Simulation summary

[PBEsol] intermetallic NbMoAl6 in #123, Ge dopant on an Al site (next to 8 Al and 4 Mo), sublattice concentration 1/24: D(E) averaged from about 0.4 eV below to about 0.4 eV above EF = 0.385 states/eV per atom
[PET-OMat-S (machine-learned potential)] BrClTi in #129: volume per atom = 23 Å³ per atom